DFT results

formula  space group  case  functional  remark  result
hafnium zirconate (HfZrO₄)  Pc, no. 7  Sc-vacancy pair (Sc_Hf–V_O), O position, neighbour shell 2 Hf + 1 Zr averaging 2.11 Å, spin moment 1 μB at q = +2, 0 μB at q = +1  HSE06 + one-dimensional multiphonon theory  the host also self-traps holes; such values missed their lab check badly, and real capture can be far faster  direct multiphonon capture cross-section at 300 K (hole capture at charge +1) 6.4e-18 cm²; direct multiphonon capture cross-section at 150 K (hole capture at charge +1) 3.6e-19 cm²; direct multiphonon capture cross-section at 450 K (hole capture at charge +1) 2.7e-17 cm²; direct multiphonon capture coefficient at 300 K (hole capture at charge +1) 4.7e-11 cm³/s; activation energy of the capture cross-section near 300 K (hole capture at charge +1) 0.10 eV
C interstitial near the SiO₂/4H-SiC(11-20) interface  -  0.7 Å into amorphous SiO₂ from interface 2, bonded to 1 C + 1 O at charge +2 and to 1 O + 2 Si at charge -2  HSE06  one site in one model; one charge is only metastable; includes a wider rearrangement of the stack; the defect moves or rebonds away from this site; its depth differs with its charge; this method missed its lab check; includes rebonding  vertical level above valence band of 4H-SiC (charge -2 to -1) 2.16 eV; relaxation energy after the vertical transition (charge -2 to -1) 2.52 eV; mass-weighted displacement ΔQ between the charge states (-1/-2) 8.5 amu^½ Å